Relaxed structures from a DFT study of these cases:
- MoO2Cl2 adsorbed on a full inhibitor layer of acetic acid (bound by AcOH → C2H3O2* + ½ H2; 7.2 per nm²) on bare Pt(111)
- the reaction MoO2Cl2 → MoO2Cl* + Cl* at a full inhibitor layer of acetic acid (bound by AcOH → C2H3O2* + ½ H2; 7.2 per nm²) on bare Pt(111)
- the reaction [C2H3O2]* + MoO2Cl2 → Cl* + [C2H3O2]MoO2Cl* at a full inhibitor layer of acetic acid (bound by AcOH → C2H3O2* + ½ H2; 7.2 per nm²) on bare Pt(111)
- MoO2Cl2 adsorbed on a full inhibitor layer of acetic acid (bound by AcOH → C2H3O2* + ½ H2; 7.2 per nm²), less one molecule per cell, on bare Pt(111)
- the reaction MoO2Cl2 → MoO2Cl* + Cl* at a full inhibitor layer of acetic acid (bound by AcOH → C2H3O2* + ½ H2; 7.2 per nm²), less one molecule per cell, on bare Pt(111)

They can include metastable forms and reference structures, such as a clean host or a free molecule. Learned potentials proposed many of the starting structures, and made any amorphous part.

A slab (C24Cl2H36MoO26Pt100), relaxed in r2SCAN+rVV10 with the first 50 atoms held:
189
Lattice="13.878 0 0 -6.939 12.0187 0 0 0 30" pbc="T T F"
Pt 0 1.602 6
Pt 2.776 1.602 6
Pt 5.551 1.602 6
Pt 8.327 1.602 6
Pt 11.102 1.602 6
Pt -1.388 4.006 6
Pt 1.388 4.006 6
Pt 4.163 4.006 6
Pt 6.939 4.006 6
Pt 9.715 4.006 6
Pt -2.776 6.41 6
Pt 0 6.41 6
Pt 2.776 6.41 6
Pt 5.551 6.41 6
Pt 8.327 6.41 6
Pt -4.163 8.814 6
Pt -1.388 8.814 6
Pt 1.388 8.814 6
Pt 4.163 8.814 6
Pt 6.939 8.814 6
Pt -5.551 11.217 6
Pt -2.776 11.217 6
Pt 0 11.217 6
Pt 2.776 11.217 6
Pt 5.551 11.217 6
Pt 1.388 0.801 8.266
Pt 4.163 0.801 8.266
Pt 6.939 0.801 8.266
Pt 9.715 0.801 8.266
Pt 12.49 0.801 8.266
Pt 0 3.205 8.266
Pt 2.776 3.205 8.266
Pt 5.551 3.205 8.266
Pt 8.327 3.205 8.266
Pt 11.102 3.205 8.266
Pt -1.388 5.609 8.266
Pt 1.388 5.609 8.266
Pt 4.163 5.609 8.266
Pt 6.939 5.609 8.266
Pt 9.715 5.609 8.266
Pt -2.776 8.012 8.266
Pt 0 8.012 8.266
Pt 2.776 8.012 8.266
Pt 5.551 8.012 8.266
Pt 8.327 8.012 8.266
Pt -4.163 10.416 8.266
Pt -1.388 10.416 8.266
Pt 1.388 10.416 8.266
Pt 4.163 10.416 8.266
Pt 6.939 10.416 8.266
Pt 0.032 0.031 10.513
Pt 11.134 0.022 10.515
Pt -1.358 2.401 10.51
Pt 1.44 2.402 10.518
Pt 4.177 2.434 10.516
Pt 6.934 2.389 10.541
Pt 9.702 2.396 10.533
Pt -0.031 4.792 10.549
Pt 5.566 4.801 10.518
Pt 8.324 4.824 10.509
Pt 11.085 4.787 10.54
Pt -4.156 7.199 10.502
Pt -1.405 7.231 10.508
Pt 1.339 7.186 10.529
Pt 6.906 7.201 10.5
Pt -5.554 9.626 10.486
Pt -2.798 9.608 10.517
Pt 0.005 9.616 10.549
Pt 2.764 9.575 10.529
Pt 5.517 9.642 10.494
Pt -1.388 12.009 10.534
Pt 1.394 12.009 10.469
Pt 2.757 4.823 10.556
Pt 4.14 7.207 10.556
Pt -4.145 12.009 10.576
Pt 6.907 8.835 12.695
Pt 2.819 11.207 12.712
Pt 8.325 1.546 12.8
Pt 2.839 1.61 12.817
Pt 5.553 1.606 12.795
Pt 11.097 1.576 12.778
Pt 0.059 1.655 12.804
Pt -1.471 3.963 12.825
Pt 1.362 4.036 12.802
Pt 6.922 3.999 12.786
Pt 9.637 3.993 12.808
Pt 4.148 4.068 12.806
Pt -2.825 6.399 12.786
Pt -0.094 6.405 12.805
Pt 5.514 6.434 12.806
Pt 8.278 6.439 12.769
Pt 2.699 6.453 12.828
Pt -4.213 8.804 12.777
Pt -1.404 8.831 12.796
Pt 1.405 8.827 12.826
Pt -5.535 11.228 12.817
Pt -2.769 11.187 12.822
Pt 0.045 11.203 12.799
Pt 5.603 11.254 12.785
Pt 4.19 8.856 12.867
O 11.137 1.7 14.828
O 8.268 6.698 14.842
O 5.874 11.451 14.84
O 8.33 1.275 14.885
O 3.123 1.585 14.9
O 5.388 1.597 14.862
O 0.323 1.857 14.92
O -1.697 3.708 14.938
O 1.323 3.889 14.853
O 7.125 3.968 14.854
O 9.386 4.033 14.89
O 4.225 4.286 14.88
O 5.426 6.21 14.862
O -0.388 6.313 14.88
O -2.653 6.381 14.859
O 2.467 6.605 14.889
O -4.453 8.644 14.863
O 1.372 8.593 14.876
O -1.524 9.001 14.87
O -2.659 10.96 14.894
O -5.763 11.117 14.88
O 0.269 11.327 14.876
Cl 4.434 9.014 15.174
C 7.852 0.242 15.432
C 4.264 1.579 15.436
C 11.61 2.698 15.435
C 0.885 2.861 15.438
C 8.246 4.027 15.43
C 4.784 5.283 15.423
C -1.526 6.326 15.424
C 1.888 7.586 15.44
C 8.767 7.714 15.401
C -2.098 9.969 15.438
C 6.979 11.27 15.411
C 8.127 0.066 16.896
C 4.304 1.578 16.938
C 11.491 2.615 16.931
C 1.032 2.883 16.934
C 8.191 4.113 16.927
C 4.678 5.375 16.918
C -1.533 6.285 16.925
C 1.813 7.555 16.936
C 8.501 7.831 16.874
C -2.122 9.917 16.938
C 6.916 11.165 16.908
H 7.43 7.684 17.029
H 2.074 11.45 16.991
H 6.538 10.165 17.141
H 10.531 2.171 17.186
H 1.991 3.327 17.189
H 7.665 5.026 17.206
H 3.675 5.079 17.225
H 4.884 6.393 17.241
H -2.757 9.084 17.243
H 3.449 1.036 17.337
H 5.239 1.142 17.287
H 0.95 1.88 17.346
H 12.275 1.95 17.298
H 4.255 2.613 17.278
H 7.618 3.269 17.315
H -0.815 5.542 17.269
H -2.531 6.059 17.297
H 1.599 6.54 17.27
H -1.214 7.257 17.301
H 2.777 7.876 17.333
H 1.054 8.251 17.287
H -5.07 8.801 17.254
H -1.113 9.728 17.306
H 6.199 11.887 17.294
H 8.328 1.023 17.372
H 0.244 3.512 17.353
H 11.604 3.593 17.392
H 9.188 4.122 17.357
H 5.403 4.701 17.376
H 9.023 7.038 17.415
H -2.515 10.839 17.356
H -5.978 11.298 17.355
H 0.36 11.575 17.386
O 3.467 10.069 18.577
O 5.047 8.62 19.164
C 4.475 9.862 19.191
O 6.817 6.285 19.393
H 6.252 10.912 19.767
O 7.901 8.8 19.907
H 4.733 11.839 19.943
C 5.197 10.862 20.044
Mo 6.533 7.815 20.062
H 5.15 10.545 21.089
Cl 5.925 7.647 22.246

A slab (C24Cl2H36MoO26Pt100), relaxed in r2SCAN+rVV10 with the first 50 atoms held:
189
Lattice="13.878 0 0 -6.939 12.0187 0 0 0 30" pbc="T T F"
Pt 0 1.602 6
Pt 2.776 1.602 6
Pt 5.551 1.602 6
Pt 8.327 1.602 6
Pt 11.102 1.602 6
Pt -1.388 4.006 6
Pt 1.388 4.006 6
Pt 4.163 4.006 6
Pt 6.939 4.006 6
Pt 9.715 4.006 6
Pt -2.776 6.41 6
Pt 0 6.41 6
Pt 2.776 6.41 6
Pt 5.551 6.41 6
Pt 8.327 6.41 6
Pt -4.163 8.814 6
Pt -1.388 8.814 6
Pt 1.388 8.814 6
Pt 4.163 8.814 6
Pt 6.939 8.814 6
Pt -5.551 11.217 6
Pt -2.776 11.217 6
Pt 0 11.217 6
Pt 2.776 11.217 6
Pt 5.551 11.217 6
Pt 1.388 0.801 8.266
Pt 4.163 0.801 8.266
Pt 6.939 0.801 8.266
Pt 9.715 0.801 8.266
Pt 12.49 0.801 8.266
Pt 0 3.205 8.266
Pt 2.776 3.205 8.266
Pt 5.551 3.205 8.266
Pt 8.327 3.205 8.266
Pt 11.102 3.205 8.266
Pt -1.388 5.609 8.266
Pt 1.388 5.609 8.266
Pt 4.163 5.609 8.266
Pt 6.939 5.609 8.266
Pt 9.715 5.609 8.266
Pt -2.776 8.012 8.266
Pt 0 8.012 8.266
Pt 2.776 8.012 8.266
Pt 5.551 8.012 8.266
Pt 8.327 8.012 8.266
Pt -4.163 10.416 8.266
Pt -1.388 10.416 8.266
Pt 1.388 10.416 8.266
Pt 4.163 10.416 8.266
Pt 6.939 10.416 8.266
Pt 0.033 0.031 10.517
Pt 11.141 0.023 10.531
Pt -1.356 2.402 10.516
Pt 1.442 2.403 10.517
Pt 4.182 2.433 10.517
Pt 6.937 2.386 10.546
Pt 9.707 2.393 10.537
Pt 5.573 4.798 10.521
Pt 8.329 4.821 10.513
Pt 11.091 4.787 10.544
Pt -4.15 7.195 10.506
Pt -1.398 7.233 10.515
Pt 1.346 7.188 10.531
Pt 6.911 7.196 10.503
Pt -5.55 9.622 10.486
Pt -2.792 9.603 10.519
Pt 2.772 9.576 10.537
Pt 5.522 9.645 10.497
Pt -1.382 12.006 10.538
Pt 1.4 12.006 10.474
Pt -0.026 4.794 10.552
Pt 2.763 4.824 10.556
Pt 4.149 7.208 10.558
Pt 0.015 9.617 10.559
Pt -4.14 12.008 10.563
Pt 6.916 8.83 12.694
Pt 2.828 11.2 12.728
Pt 8.339 1.543 12.801
Pt 2.844 1.604 12.805
Pt 5.563 1.602 12.81
Pt 11.107 1.562 12.801
Pt 0.062 1.65 12.811
Pt -1.469 3.956 12.834
Pt 1.364 4.03 12.804
Pt 6.934 3.99 12.799
Pt 9.647 3.988 12.811
Pt 4.154 4.056 12.808
Pt -2.816 6.396 12.799
Pt -0.089 6.397 12.811
Pt 2.707 6.442 12.827
Pt 5.521 6.421 12.812
Pt 8.284 6.436 12.777
Pt -4.204 8.798 12.781
Pt -1.39 8.825 12.811
Pt 1.417 8.82 12.842
Pt -5.523 11.223 12.799
Pt -2.749 11.181 12.817
Pt 0.06 11.193 12.814
Pt 5.614 11.247 12.812
Pt 4.201 8.85 12.875
O 8.319 1.302 14.886
O 3.104 1.569 14.88
O 5.369 1.581 14.89
O 11.154 1.702 14.857
O 0.33 1.861 14.927
O -1.68 3.712 14.947
O 1.335 3.889 14.854
O 7.152 3.968 14.873
O 9.413 4.043 14.89
O 4.238 4.26 14.878
O 5.442 6.181 14.867
O -0.366 6.32 14.886
O -2.631 6.384 14.876
O 2.494 6.59 14.89
O 8.284 6.693 14.852
O -4.443 8.641 14.87
O 1.409 8.584 14.902
O -1.522 9.005 14.892
O -2.673 10.955 14.887
O -5.692 11.147 14.851
O 0.268 11.346 14.905
O 5.937 11.428 14.884
Cl 4.497 8.965 15.19
C 7.796 0.3 15.446
C 4.234 1.549 15.44
C 0.889 2.866 15.442
C 8.276 4.048 15.437
C 4.806 5.249 15.426
C -1.502 6.338 15.434
C 1.924 7.57 15.449
C 8.789 7.705 15.413
C -2.129 9.963 15.444
C 7.065 11.284 15.418
C 11.624 2.708 15.453
C 7.9 0.277 16.946
C 4.225 1.501 16.941
C 1.028 2.901 16.938
C 8.241 4.17 16.933
C 4.717 5.316 16.922
C -1.495 6.314 16.936
C 1.861 7.512 16.948
C 8.556 7.805 16.893
C -2.205 9.913 16.943
C 7.087 11.192 16.916
C 11.498 2.649 16.95
H 7.486 7.675 17.076
H 4.104 10.642 17.071
H 8.89 0.615 17.243
H 10.504 2.283 17.203
H 2.006 3.303 17.195
H 7.614 5.02 17.198
H 3.697 5.087 17.228
H -2.594 8.943 17.249
H 6.795 10.17 17.17
H 5.067 0.917 17.302
H 3.29 1.075 17.299
H 12.231 1.937 17.332
H 4.319 2.521 17.318
H 0.269 3.573 17.342
H 9.241 4.31 17.336
H -0.841 5.513 17.278
H -2.501 6.176 17.327
H 5.004 6.304 17.275
H 1.531 6.52 17.256
H -1.083 7.255 17.298
H 2.866 7.683 17.339
H 1.18 8.274 17.325
H -4.983 8.76 17.283
H -2.848 10.701 17.325
H 0.766 11.297 17.331
H -5.793 11.377 17.308
H 7.168 0.974 17.357
H 0.897 1.911 17.369
H 7.792 3.27 17.358
H 11.668 3.622 17.403
H 5.386 4.57 17.354
H 9.075 6.993 17.406
H -1.199 10.021 17.352
H 6.363 11.877 17.352
H 2.84 10.088 18.145
C 3.787 10.625 18.124
H 3.677 11.636 18.508
O 4.985 8.633 18.785
C 4.792 9.892 18.912
O 5.546 10.473 19.761
Cl 6.738 6.419 19.857
O 8.102 9.273 19.864
Mo 6.572 8.67 20.234
O 6.308 8.788 21.888

A slab (C24H36O24Pt100), relaxed in r2SCAN+rVV10 with the first 50 atoms held:
184
Lattice="13.878 0 0 -6.939 12.0187 0 0 0 25" pbc="T T F"
Pt 0 1.602 6
Pt 2.776 1.602 6
Pt 5.551 1.602 6
Pt 8.327 1.602 6
Pt 11.102 1.602 6
Pt -1.388 4.006 6
Pt 1.388 4.006 6
Pt 4.163 4.006 6
Pt 6.939 4.006 6
Pt 9.715 4.006 6
Pt -2.776 6.41 6
Pt 0 6.41 6
Pt 2.776 6.41 6
Pt 5.551 6.41 6
Pt 8.327 6.41 6
Pt -4.163 8.814 6
Pt -1.388 8.814 6
Pt 1.388 8.814 6
Pt 4.163 8.814 6
Pt 6.939 8.814 6
Pt -5.551 11.217 6
Pt -2.776 11.217 6
Pt 0 11.217 6
Pt 2.776 11.217 6
Pt 5.551 11.217 6
Pt 1.388 0.801 8.266
Pt 4.163 0.801 8.266
Pt 6.939 0.801 8.266
Pt 9.715 0.801 8.266
Pt 12.49 0.801 8.266
Pt 0 3.205 8.266
Pt 2.776 3.205 8.266
Pt 5.551 3.205 8.266
Pt 8.327 3.205 8.266
Pt 11.102 3.205 8.266
Pt -1.388 5.609 8.266
Pt 1.388 5.609 8.266
Pt 4.163 5.609 8.266
Pt 6.939 5.609 8.266
Pt 9.715 5.609 8.266
Pt -2.776 8.012 8.266
Pt 0 8.012 8.266
Pt 2.776 8.012 8.266
Pt 5.551 8.012 8.266
Pt 8.327 8.012 8.266
Pt -4.163 10.416 8.266
Pt -1.388 10.416 8.266
Pt 1.388 10.416 8.266
Pt 4.163 10.416 8.266
Pt 6.939 10.416 8.266
Pt 0.027 0.035 10.535
Pt 11.148 0.028 10.53
Pt -1.359 2.407 10.515
Pt 1.432 2.402 10.524
Pt 4.172 2.434 10.518
Pt 6.936 2.393 10.543
Pt 9.709 2.397 10.539
Pt 5.571 4.795 10.525
Pt 8.332 4.825 10.514
Pt 11.089 4.792 10.547
Pt -4.149 7.197 10.516
Pt -1.4 7.233 10.517
Pt 1.345 7.191 10.53
Pt 4.145 7.183 10.506
Pt 6.914 7.193 10.502
Pt -5.548 9.625 10.498
Pt -2.798 9.604 10.524
Pt 2.759 9.598 10.467
Pt 5.542 9.646 10.459
Pt -1.394 12.01 10.533
Pt 1.39 12.017 10.471
Pt -0.032 4.797 10.559
Pt 2.747 4.818 10.572
Pt 0.005 9.617 10.56
Pt -4.154 12.005 10.586
Pt 4.171 8.844 12.717
Pt 6.876 8.818 12.698
Pt 2.824 11.196 12.705
Pt 0.05 1.621 12.819
Pt 2.832 1.605 12.818
Pt 5.553 1.615 12.791
Pt 8.342 1.552 12.797
Pt 11.115 1.562 12.799
Pt -1.453 3.962 12.832
Pt 1.371 4.031 12.816
Pt 6.929 4.015 12.79
Pt 9.65 4.001 12.81
Pt 4.155 4.081 12.81
Pt -2.798 6.407 12.807
Pt -0.063 6.419 12.814
Pt 8.285 6.449 12.789
Pt 2.71 6.473 12.828
Pt 5.505 6.455 12.806
Pt -4.229 8.802 12.793
Pt -1.397 8.844 12.805
Pt 1.413 8.851 12.814
Pt -5.575 11.209 12.836
Pt -2.789 11.183 12.826
Pt 0.04 11.221 12.799
Pt 5.563 11.202 12.816
O 11.162 1.705 14.845
O 8.335 1.3 14.878
O 3.122 1.591 14.894
O 5.386 1.605 14.856
O 0.299 1.828 14.912
O -1.685 3.723 14.934
O 1.315 3.855 14.862
O 7.139 3.996 14.852
O 9.401 4.047 14.886
O 4.263 4.314 14.867
O 5.394 6.284 14.865
O -2.571 6.403 14.884
O -0.302 6.378 14.873
O 2.608 6.719 14.897
O 8.288 6.706 14.857
O -4.44 8.654 14.863
O 1.611 8.752 14.878
O -1.492 9.026 14.872
O -2.661 10.965 14.894
O -5.825 11.124 14.884
O 5.782 11.144 14.878
O 0.272 11.353 14.878
C 7.851 0.273 15.429
C 4.263 1.585 15.432
C 11.624 2.717 15.443
C 0.869 2.824 15.439
C 8.261 4.058 15.427
C 4.805 5.317 15.425
C -1.435 6.387 15.433
C 8.79 7.722 15.424
C -2.085 9.985 15.441
C 6.916 11.128 15.445
C 2.14 7.755 15.453
C 8.119 0.116 16.898
C 4.3 1.577 16.932
C 11.49 2.66 16.938
C 1.016 2.827 16.933
C 8.208 4.172 16.922
C 4.742 5.346 16.92
C -1.398 6.384 16.933
C 2.257 7.826 16.943
C 8.548 7.844 16.893
C -2.103 9.932 16.94
C 6.899 11.062 16.935
H 2.088 11.533 16.997
H 7.466 7.857 17.079
H 10.51 2.257 17.188
H 1.99 3.236 17.192
H 3.731 5.078 17.229
H 7.666 5.084 17.172
H 3.305 8.04 17.205
H -2.664 9.049 17.247
H 6.563 10.063 17.241
H 3.441 1.039 17.327
H 5.231 1.136 17.282
H 0.899 1.823 17.336
H 12.24 1.97 17.327
H 4.256 2.612 17.277
H 7.649 3.327 17.328
H 9.206 4.208 17.349
H 5.429 4.592 17.309
H -0.786 5.546 17.267
H -2.401 6.316 17.349
H 5.014 6.336 17.295
H -0.914 7.3 17.271
H 1.616 8.616 17.331
H -4.907 8.762 17.29
H -1.08 9.824 17.303
H -5.989 11.254 17.344
H 6.169 11.771 17.324
H 8.29 1.082 17.367
H 0.254 3.48 17.36
H 11.629 3.641 17.384
H 1.987 6.864 17.377
H 8.967 6.982 17.414
H -2.569 10.819 17.359
H 0.364 11.606 17.386
O 5.402 8.327 17.803
C 5.716 8.458 19.026
O 6.821 8.876 19.429
H 4.302 7.064 19.864
H 3.794 8.745 19.942
C 4.655 8.081 20.055
H 5.035 8.154 21.071

A slab (C22Cl2H33MoO24Pt100), relaxed in r2SCAN+rVV10 with the first 50 atoms held:
182
Lattice="13.878 0 0 -6.939 12.0187 0 0 0 27.5" pbc="T T F"
Pt 0 1.602 6
Pt 2.776 1.602 6
Pt 5.551 1.602 6
Pt 8.327 1.602 6
Pt 11.102 1.602 6
Pt -1.388 4.006 6
Pt 1.388 4.006 6
Pt 4.163 4.006 6
Pt 6.939 4.006 6
Pt 9.715 4.006 6
Pt -2.776 6.41 6
Pt 0 6.41 6
Pt 2.776 6.41 6
Pt 5.551 6.41 6
Pt 8.327 6.41 6
Pt -4.163 8.814 6
Pt -1.388 8.814 6
Pt 1.388 8.814 6
Pt 4.163 8.814 6
Pt 6.939 8.814 6
Pt -5.551 11.217 6
Pt -2.776 11.217 6
Pt 0 11.217 6
Pt 2.776 11.217 6
Pt 5.551 11.217 6
Pt 1.388 0.801 8.266
Pt 4.163 0.801 8.266
Pt 6.939 0.801 8.266
Pt 9.715 0.801 8.266
Pt 12.49 0.801 8.266
Pt 0 3.205 8.266
Pt 2.776 3.205 8.266
Pt 5.551 3.205 8.266
Pt 8.327 3.205 8.266
Pt 11.102 3.205 8.266
Pt -1.388 5.609 8.266
Pt 1.388 5.609 8.266
Pt 4.163 5.609 8.266
Pt 6.939 5.609 8.266
Pt 9.715 5.609 8.266
Pt -2.776 8.012 8.266
Pt 0 8.012 8.266
Pt 2.776 8.012 8.266
Pt 5.551 8.012 8.266
Pt 8.327 8.012 8.266
Pt -4.163 10.416 8.266
Pt -1.388 10.416 8.266
Pt 1.388 10.416 8.266
Pt 4.163 10.416 8.266
Pt 6.939 10.416 8.266
Pt 0.006 0.001 10.473
Pt 5.556 0.008 10.539
Pt 1.43 2.41 10.494
Pt 4.166 2.443 10.522
Pt 9.684 2.381 10.549
Pt 12.477 2.405 10.47
Pt -0.051 4.805 10.522
Pt 2.773 4.839 10.535
Pt 5.565 4.805 10.529
Pt 8.31 4.814 10.517
Pt -1.414 7.238 10.514
Pt 1.336 7.189 10.521
Pt 6.904 7.202 10.512
Pt 9.714 7.182 10.502
Pt -2.768 9.633 10.468
Pt 2.758 9.594 10.513
Pt 8.296 9.621 10.484
Pt -4.151 12.015 10.544
Pt 1.414 11.993 10.519
Pt 4.183 12.014 10.546
Pt 6.92 2.386 10.555
Pt 11.071 4.781 10.559
Pt 4.131 7.226 10.564
Pt 0.009 9.622 10.567
Pt 5.541 9.607 10.557
Pt 0.013 1.636 12.7
Pt -4.197 8.828 12.675
Pt 5.481 1.631 12.819
Pt 8.286 1.562 12.813
Pt 11.099 1.578 12.797
Pt 2.734 1.673 12.811
Pt -1.437 3.937 12.824
Pt 1.313 4.006 12.775
Pt 6.902 4.014 12.813
Pt 9.649 3.993 12.801
Pt 4.091 4.077 12.822
Pt -2.848 6.41 12.798
Pt -0.125 6.363 12.817
Pt 2.637 6.416 12.828
Pt 5.47 6.421 12.813
Pt 8.288 6.447 12.789
Pt -1.451 8.824 12.795
Pt 1.319 8.806 12.823
Pt 4.135 8.822 12.828
Pt 6.916 8.808 12.796
Pt -5.545 11.249 12.779
Pt -2.821 11.209 12.8
Pt -0.022 11.221 12.816
Pt 2.798 11.195 12.797
Pt 5.615 11.252 12.809
O -5.679 11.267 14.849
O 8.198 1.33 14.884
O 2.949 1.611 14.874
O 5.219 1.596 14.893
O 11.191 1.702 14.861
O -1.526 3.647 14.933
O 7.169 4.007 14.902
O 9.436 4.006 14.863
O 4.219 4.291 14.904
O -0.417 6.318 14.903
O 5.357 6.254 14.886
O -2.684 6.377 14.859
O 2.457 6.591 14.911
O 8.266 6.698 14.885
O 1.354 8.572 14.901
O 7.106 8.642 14.879
O -1.62 8.996 14.883
O 4.152 9.089 14.902
O -2.793 10.931 14.886
O 3.01 11.047 14.871
O 0.123 11.386 14.895
O 5.938 11.372 14.908
C 7.652 0.339 15.442
C 4.078 1.565 15.435
C 8.311 4.019 15.436
C 4.78 5.281 15.45
C -1.562 6.337 15.434
C 7.705 7.683 15.436
C -2.25 9.937 15.437
C 3.64 10.113 15.437
C 7.084 11.328 15.436
C 11.749 2.667 15.451
C 1.859 7.558 15.459
Cl 1.273 3.817 16.545
C 7.715 0.332 16.943
C 4.058 1.48 16.933
C 8.371 4.026 16.937
C 4.747 5.303 16.949
C -1.591 6.309 16.933
C 7.784 7.756 16.937
C -2.389 9.834 16.932
C 3.771 10.239 16.929
C 7.136 11.359 16.937
C 11.712 2.611 16.954
C 1.76 7.498 16.958
H 1.317 6.544 17.239
H 8.469 8.562 17.209
H -2.907 8.904 17.169
H 4.18 11.223 17.155
H 13.503 0.185 17.317
H 8.749 0.49 17.252
H 4.889 0.872 17.285
H 3.111 1.063 17.273
H 7.113 1.158 17.324
H 10.966 1.893 17.286
H -1.185 2.296 17.316
H 4.167 2.485 17.342
H 8.612 3.016 17.271
H 5.231 4.407 17.336
H 9.173 4.689 17.261
H 3.709 5.279 17.276
H -1.01 5.456 17.28
H -2.615 6.243 17.297
H 5.243 6.19 17.336
H -1.118 7.212 17.317
H 6.802 8.005 17.34
H 1.154 8.319 17.334
H 4.417 9.459 17.326
H 6.679 10.446 17.32
H -2.942 10.679 17.332
H -5.714 11.432 17.283
H 0.405 11.41 17.342
H 11.503 3.598 17.364
H 7.422 4.331 17.368
H 8.14 6.819 17.356
H 2.761 7.548 17.387
H -1.397 9.782 17.384
H 2.783 10.165 17.384
Mo 1.391 3.375 18.749
O 1.051 1.74 19.015
O 2.941 3.747 19.312
Cl -0.138 4.664 19.831

A slab (C22Cl2H33MoO24Pt100), relaxed in r2SCAN+rVV10 with the first 50 atoms held:
182
Lattice="13.878 0 0 -6.939 12.0187 0 0 0 27.5" pbc="T T F"
Pt 0 1.602 6
Pt 2.776 1.602 6
Pt 5.551 1.602 6
Pt 8.327 1.602 6
Pt 11.102 1.602 6
Pt -1.388 4.006 6
Pt 1.388 4.006 6
Pt 4.163 4.006 6
Pt 6.939 4.006 6
Pt 9.715 4.006 6
Pt -2.776 6.41 6
Pt 0 6.41 6
Pt 2.776 6.41 6
Pt 5.551 6.41 6
Pt 8.327 6.41 6
Pt -4.163 8.814 6
Pt -1.388 8.814 6
Pt 1.388 8.814 6
Pt 4.163 8.814 6
Pt 6.939 8.814 6
Pt -5.551 11.217 6
Pt -2.776 11.217 6
Pt 0 11.217 6
Pt 2.776 11.217 6
Pt 5.551 11.217 6
Pt 1.388 0.801 8.266
Pt 4.163 0.801 8.266
Pt 6.939 0.801 8.266
Pt 9.715 0.801 8.266
Pt 12.49 0.801 8.266
Pt 0 3.205 8.266
Pt 2.776 3.205 8.266
Pt 5.551 3.205 8.266
Pt 8.327 3.205 8.266
Pt 11.102 3.205 8.266
Pt -1.388 5.609 8.266
Pt 1.388 5.609 8.266
Pt 4.163 5.609 8.266
Pt 6.939 5.609 8.266
Pt 9.715 5.609 8.266
Pt -2.776 8.012 8.266
Pt 0 8.012 8.266
Pt 2.776 8.012 8.266
Pt 5.551 8.012 8.266
Pt 8.327 8.012 8.266
Pt -4.163 10.416 8.266
Pt -1.388 10.416 8.266
Pt 1.388 10.416 8.266
Pt 4.163 10.416 8.266
Pt 6.939 10.416 8.266
Pt 0.013 0.008 10.48
Pt 5.553 0.018 10.536
Pt 1.437 2.422 10.53
Pt 4.175 2.445 10.528
Pt 12.467 2.395 10.489
Pt 0.003 4.786 10.477
Pt 5.565 4.808 10.525
Pt 8.313 4.819 10.521
Pt 11.063 4.781 10.51
Pt -1.409 7.236 10.472
Pt 1.347 7.198 10.516
Pt 6.916 7.204 10.518
Pt 9.723 7.189 10.516
Pt -2.776 9.642 10.464
Pt 0.005 9.635 10.54
Pt 2.773 9.601 10.512
Pt 8.303 9.625 10.487
Pt 1.425 12 10.52
Pt 2.787 0.008 10.553
Pt 6.927 2.389 10.551
Pt 9.685 2.383 10.558
Pt 2.778 4.836 10.572
Pt 4.142 7.224 10.561
Pt 5.559 9.608 10.563
Pt 4.194 12.006 10.552
Pt 0.015 1.642 12.722
Pt -1.413 3.966 12.713
Pt -0.027 6.446 12.72
Pt -4.187 8.856 12.692
Pt 5.499 1.646 12.823
Pt 8.305 1.571 12.82
Pt 11.11 1.618 12.824
Pt 2.764 1.672 12.829
Pt 6.942 4.028 12.79
Pt 9.697 4.025 12.819
Pt 4.131 4.099 12.836
Pt 5.507 6.443 12.808
Pt -2.836 6.469 12.758
Pt 2.709 6.472 12.845
Pt 8.314 6.455 12.803
Pt 1.366 8.846 12.782
Pt 6.954 8.823 12.813
Pt -1.43 8.869 12.757
Pt 4.187 8.864 12.828
Pt -2.813 11.227 12.817
Pt -0.011 11.243 12.79
Pt 2.823 11.213 12.812
Pt -5.533 11.269 12.792
Pt 5.631 11.278 12.829
Pt 1.336 4.034 12.854
Cl -1.41 5.99 14.723
O 1.315 8.639 14.823
O -1.61 8.957 14.83
O 8.171 1.302 14.902
O 10.968 1.543 14.882
O 2.985 1.649 14.88
O 5.253 1.626 14.9
O 7.169 3.971 14.85
O 9.437 3.972 14.922
O 4.264 4.32 14.919
O 5.415 6.273 14.873
O 2.446 6.675 14.931
O 8.336 6.683 14.895
O 7.149 8.613 14.904
O 4.188 9.075 14.897
O -2.748 10.914 14.905
O 3.012 11.012 14.905
O -5.638 11.234 14.855
O 0.119 11.349 14.853
O 1.18 4.005 15.003
O 5.986 11.397 14.954
C 7.633 0.294 15.432
C 4.112 1.634 15.446
O -1.192 2.86 15.358
C 8.287 3.9 15.434
C 1.839 7.661 15.437
C -2.198 9.901 15.423
C 4.869 5.289 15.452
C 7.753 7.654 15.454
C 3.66 10.081 15.453
C 7.136 11.274 15.464
C 11.72 2.104 15.705
Mo 0.414 3.578 16.497
C 7.642 0.221 16.932
C 4.083 1.588 16.946
O 0.787 1.99 16.924
C 8.201 3.711 16.923
C 4.973 5.306 16.948
H 10.493 5.531 16.91
C 1.687 7.711 16.921
C -2.251 9.794 16.922
C 3.838 10.182 16.942
C 7.815 7.69 16.957
C 7.218 11.126 16.956
H 4.556 10.979 17.125
H 4.037 0.538 17.242
H 10.642 1.092 17.229
C 11.421 1.844 17.15
H 7.259 3.228 17.171
H 6.017 5.451 17.222
H 0.881 7.042 17.226
H 1.418 8.717 17.231
H -1.939 8.804 17.249
H 6.813 10.149 17.215
H 0.713 11.198 17.248
H 6.728 0.688 17.303
H 8.496 0.756 17.339
H 3.197 2.092 17.324
H 9.039 3.115 17.271
H 4.399 6.152 17.327
H 8.202 6.754 17.348
H 8.477 8.501 17.264
H 4.221 9.249 17.349
H -3.259 10.025 17.27
H -1.574 10.537 17.348
H -5.627 11.209 17.284
H 4.985 2.037 17.357
H 4.581 4.392 17.38
H 8.241 4.681 17.417
H 2.594 7.373 17.417
H 6.82 7.886 17.357
H 2.9 10.45 17.422
O -1.068 4.441 17.477
H 6.626 11.89 17.45
H 11.114 2.777 17.618
H 12.324 1.522 17.67
C -1.518 5.615 17.92
C -3.018 5.681 17.93
Cl 1.865 4.571 18.004
O -0.809 6.524 18.283
H -3.344 6.645 18.313
H 10.456 4.88 18.552
